Computed values

| crystal | space group | system | functional | result |
|---|---|---|---|---|
| cattierite (cobalt disulphide) | - | (210)-oriented surface, top layer S, then S and Co and, on the other side, top layer Co, then S | r2SCAN | mean E$_{surf}$ 0.90 J/m^2; average tensile surface stress (τ$_{11}$ + τ$_{22}$)/2 1.1 N/m |
| Ti$_{3}$Ga$_{2}$Al | Cmmm | (001)-oriented surface, top layer Ga$_{2}$Al, then 3 Ti and, on the other side, top layer 3 Ti, then Ga$_{2}$Al | r2SCAN | mean E$_{surf}$ 2.37 J/m^2; average tensile surface stress (τ$_{11}$ + τ$_{22}$)/2 1.0 N/m |
| Sr$_{3}$CaFe$_{4}$O$_{12}$ | Amm2 | (011)-oriented surface, top layer half a plane of O, then Sr$_{2}$Fe$_{2}$O and, on the other side, top layer half a plane of O, then SrCaFe$_{2}$O$_{2}$, 4 O and O | r2SCAN | mean E$_{surf}$ 1.08 J/m^2; average tensile surface stress (τ$_{11}$ + τ$_{22}$)/2 0.8 N/m |
| Zn$_{2}$MnTe$_{3}$ | Cc | (010)-oriented surface, top layer Zn$_{2}$Te$_{2}$, then ZnMnTe$_{2}$ and, on the other side, top layer ZnMnTe$_{2}$, then ZnMnTe$_{2}$ | r2SCAN+rVV10 | mean E$_{surf}$ 0.46 J/m^2; average tensile surface stress (τ$_{11}$ + τ$_{22}$)/2 0.3 N/m |
| Zr7P4 | C2/m | (001) surface, ending in Zr over Zr and P | r2SCAN | mean E$_{surf}$ 1.69 J/m^2; average tensile surface stress (τ$_{11}$ + τ$_{22}$)/2 3.3 N/m |
| Ca$_{2}$Ir$_{5}$B$_{4}$ | Fmmm | (111)-oriented surface, top layer Ir, then Ca and, on the other side, top layer Ca, then B | r2SCAN | mean E$_{surf}$ 2.16 J/m^2; average tensile surface stress (τ$_{11}$ + τ$_{22}$)/2 1.2 N/m |
| Hf$_{2}$Pt$_{2}$InSb | I$\bar{4}$2d | (112)-oriented surface, top layer 2 Hf, then 2 Pt and, on the other side, top layer InSb, then 2 Pt | r2SCAN | mean E$_{surf}$ 1.66 J/m^2; average tensile surface stress (τ$_{11}$ + τ$_{22}$)/2 0.8 N/m |
| La$_{2}$Mg$_{4}$CoCu | Amm2 | (001)-oriented surface, top layer half a plane of La, then La and 2 Mg and, on the other side, top layer half a plane of La, then 2 Mg | r2SCAN | mean E$_{surf}$ 0.90 J/m^2; average tensile surface stress (τ$_{11}$ + τ$_{22}$)/2 0.9 N/m |
| AlV$_{2}$O$_{4}$ | I4$_{1}$/amd | (001)-oriented surface, top layer Al, then V$_{2}$O$_{4}$ and, on the other side, top layer V$_{2}$O$_{4}$, then Al | r2SCAN | mean E$_{surf}$ 1.96 J/m^2; average tensile surface stress (τ$_{11}$ + τ$_{22}$)/2 1.3 N/m |
| ScIr$_{3}$B$_{2}$ | P6/mmm | (10$\bar{1}$0)-oriented surface, top layer half a plane of B, then 2 Ir and, on the other side, top layer half a plane of B, then ScIr | r2SCAN | mean E$_{surf}$ 2.06 J/m^2; average tensile surface stress (τ$_{11}$ + τ$_{22}$)/2 2.6 N/m |
| Ba$_{6}$SrZr(BO$_{3}$)$_{6}$ | R$\bar{3}$ | (10$\bar{1}$1)-oriented surface, top layer Ba, then 2 O and, on the other side, top layer BO, then SrO$_{2}$ | r2SCAN | mean E$_{surf}$ 0.83 J/m^2; occupied surface-state energy relative to the VBM 0.60 eV; average tensile surface stress (τ$_{11}$ + τ$_{22}$)/2 -0.1 N/m |
| Ho$_{2}$Zn$_{17}$ | R$\bar{3}$m | (01$\bar{1}$2)-oriented surface, top layer 3 Zn, then 3 Zn and 3 Zn and, on the other side, top layer 3 Zn, then 3 Zn and Ho | r2SCAN | mean E$_{surf}$ 1.30 J/m^2; average tensile surface stress (τ$_{11}$ + τ$_{22}$)/2 0.9 N/m |
| Cu$_{3}$TeS$_{3}$Cl | R3m | (11$\bar{2}$0)-oriented surface, top layer CuTeSCl, then Cu and, on the other side, top layer Cu, then 2 S | r2SCAN | mean E$_{surf}$ 0.36 J/m^2; average tensile surface stress (τ$_{11}$ + τ$_{22}$)/2 0.1 N/m |
| ordered Mg$_{0.25}$Hg$_{0.75}$Te | Pmn2$_{1}$ | (100)-oriented surface, top layer MgHgTe$_{2}$, then Hg$_{2}$Te$_{2}$ and, on the other side, top layer Hg$_{2}$Te$_{2}$, then MgHgTe$_{2}$ | r2SCAN+rVV10 | mean E$_{surf}$ 0.27 J/m^2; average tensile surface stress (τ$_{11}$ + τ$_{22}$)/2 0.3 N/m |
| MnSc$_{2}$Se$_{4}$ | Fd$\bar{3}$m | (100)-oriented surface, top layer half a plane of Mn, then Sc$_{2}$Se$_{4}$ | r2SCAN | mean E$_{surf}$ 0.52 J/m^2; occupied surface-state energy relative to the VBM 0.17 eV; average tensile surface stress (τ$_{11}$ + τ$_{22}$)/2 0.7 N/m |
| TiSb2 | I4/mcm | (110) surface, ending in 2 Sb over Sb and, on the other side, ending in Sb over 2 Ti | r2SCAN | mean E$_{surf}$ 0.99 J/m^2; average tensile surface stress (τ$_{11}$ + τ$_{22}$)/2 2.2 N/m |
| La3Au3Sb4 | I-43d | (110) surface, ending in 2 Sb over LaAu and, on the other side, ending in LaAu over Sb | r2SCAN+rVV10 | mean E$_{surf}$ 1.19 J/m^2; average tensile surface stress (τ$_{11}$ + τ$_{22}$)/2 1.2 N/m |
| ScMn$_{4}$Al$_{8}$ | I4/mmm | (101)-oriented surface, top layer Al, then Al and Mn$_{2}$Al$_{2}$ and, on the other side, top layer ScMn$_{2}$Al$_{2}$, then Al | r2SCAN | mean E$_{surf}$ 1.68 J/m^2; average tensile surface stress (τ$_{11}$ + τ$_{22}$)/2 -0.1 N/m |
| ScOsGe | P-62m | (11-20) surface, ending in 2 Os over 3 Ge and, on the other side, ending in Os over 2 Sc | r2SCAN | mean E$_{surf}$ 2.33 J/m^2; average tensile surface stress (τ$_{11}$ + τ$_{22}$)/2 0.7 N/m |
| pyrite-type zinc disulfide | - | (110)-oriented surface, top layer ZnS$_{2}$ (out of Zn$_{2}$S$_{2}$), then S and, on the other side, top layer S, then Zn (out of Zn$_{2}$S$_{2}$) and S | r2SCAN | mean E$_{surf}$ 0.49 J/m^2; average tensile surface stress (τ$_{11}$ + τ$_{22}$)/2 0.8 N/m |
| Cr$_{5}$Se$_{8}$ | C2/m | (20$\bar{1}$)-oriented surface, top layer 3 Se, then Se and, on the other side, top layer Cr, then 3 Se | r2SCAN | mean E$_{surf}$ 0.51 J/m^2; average tensile surface stress (τ$_{11}$ + τ$_{22}$)/2 0.6 N/m |
| La$_{2}$YRhAl$_{3}$Si$_{2}$ | Amm2 | (011)-oriented surface, top layer half a plane of Al, then LaRhAl and, on the other side, top layer half a plane of Al, then Si and La | r2SCAN | mean E$_{surf}$ 1.19 J/m^2; average tensile surface stress (τ$_{11}$ + τ$_{22}$)/2 1.7 N/m |
| Cr4Al13Si4 | F-43m | (100) surface, ending in 5 Al over Al and, on the other side, ending in Al over 2 Si | r2SCAN | mean E$_{surf}$ 1.72 J/m^2; average tensile surface stress (τ$_{11}$ + τ$_{22}$)/2 1.2 N/m |
| HoPdGa | Pnma | (100)-oriented surface, top layer half a plane of Ho, then Ho and, on the other side, top layer half a plane of Ho, then Ga | r2SCAN | mean E$_{surf}$ 1.43 J/m^2; average tensile surface stress (τ$_{11}$ + τ$_{22}$)/2 0.6 N/m |
| ErPt$_{2}$Si$_{2}$ | I4/mmm | (001)-oriented surface, top layer Er, then Si and, on the other side, top layer Si, then 2 Pt | r2SCAN | mean E$_{surf}$ 1.73 J/m^2; average tensile surface stress (τ$_{11}$ + τ$_{22}$)/2 0.1 N/m |
| Cu$_{2}$Al$_{3}$ | P$\bar{3}$m1 | (10$\bar{1}$0)-oriented surface, top layer Al, then CuAl and, on the other side, top layer CuAl, then CuAl | r2SCAN | mean E$_{surf}$ 1.37 J/m^2; average tensile surface stress (τ$_{11}$ + τ$_{22}$)/2 1.8 N/m |
| SrAg$_{2}$GeSi | I4mm | (001)-oriented surface, top layer half a plane of Ge, then Sr and, on the other side, top layer half a plane of Ge, then 2 Ag | r2SCAN | mean E$_{surf}$ 1.12 J/m^2; average tensile surface stress (τ$_{11}$ + τ$_{22}$)/2 0.0 N/m |
| AgCrHfS4 | Imma | (001) surface, ending in 2 S over 2 Hf and, on the other side, ending in Ag over Cr2S4 | r2SCAN | mean E$_{surf}$ 0.64 J/m^2; occupied surface-state energy relative to the VBM 0.42 eV; average tensile surface stress (τ$_{11}$ + τ$_{22}$)/2 0.4 N/m |
| Sc$_{4}$InN$_{3}$ | P6$_{3}$/mmc | (0001)-oriented surface, top layer In, then Sc and, on the other side, top layer Sc, then N | r2SCAN | mean E$_{surf}$ 1.73 J/m^2; average tensile surface stress (τ$_{11}$ + τ$_{22}$)/2 2.0 N/m |
| Y2Co3Si5 | Ibam | (110) surface, ending in half a plane of Y over Si and, on the other side, ending in half a plane of Y over 2 Si | r2SCAN | mean E$_{surf}$ 1.95 J/m^2; average tensile surface stress (τ$_{11}$ + τ$_{22}$)/2 0.9 N/m |
| Ba$_{6}$Ag$_{2}$N | P2$_{1}$/c | (010)-oriented surface, top layer Ba, then Ag and, on the other side, top layer Ba, then Ba | r2SCAN | mean E$_{surf}$ 0.39 J/m^2; average tensile surface stress (τ$_{11}$ + τ$_{22}$)/2 0.3 N/m |
| NbPtB | Cmcm | (110)-oriented surface, top layer half a plane of Pt, then B and, on the other side, top layer half a plane of Pt, then Nb | r2SCAN | mean E$_{surf}$ 2.97 J/m^2; average tensile surface stress (τ$_{11}$ + τ$_{22}$)/2 2.7 N/m |